DFT results

Ca₂F₃Cl (space group R3m), at 4 gigapascals by PBE → calculated lowest direct bandgap 6.280 eV
ordered Ga₀.₅Al₀.₅P₀.₂₅As₀.₇₅ (space group Cm), uniaxial strain ε = +1% along [100] by HSE06@PBE → calculated lowest direct bandgap 1.826 eV
RbAgO (space group I4/mmm), fixed KAgO cell by HSE06@PBE → calculated lowest direct bandgap 2.977 eV
BaPb2Sn3O9 (space group P4/mmm) by HSEsol → calculated lowest direct bandgap 2.692 eV
Cd2STe (space group P-4m2) by LDA → calculated lowest direct bandgap 0.328 eV
Ga₃P₂As (space group P3m1), fixed Al₃P₂As cell by PBE → calculated lowest direct bandgap 1.028 eV
GaAl4As5 (space group Cm) by HSE06@PBE → calculated lowest direct bandgap 2.404 eV
TaN (tantalum nitride) (space group I4₁md) by PBE0@PBE → calculated lowest direct bandgap 1.968 eV
SnGeSiO₆ (space group P2) by r²SCAN0 → calculated lowest direct bandgap 5.657 eV
SnO2 (space group P21/c), on the lattice of ZrO2 by optB88-vdW → calculated lowest direct bandgap 0.710 eV; vs expt.: unstrained SnO2 (P42/mnm): band gap = 3.5 eV (approximate)
ordered Sc₀.₇₅In₀.₂₅N (space group C2/m) by PBE → calculated lowest direct bandgap 1.435 eV
PbSi₅C₆ (space group P3m1) by PBE+D3 → calculated lowest direct bandgap 1.020 eV